r2SCAN+rVV10 gives Pb<sub>3</sub>SnMgSe<sub>5</sub> (Cm, #8) (remark: doubtful: it includes the strain energy of another functional's geometry) an E<sub>mix</sub> (ref. MgPb<sub>4</sub>Se<sub>5</sub> and MgSn<sub>4</sub>Se<sub>5</sub>, both C2/m) of -0.530 meV atom⁻¹.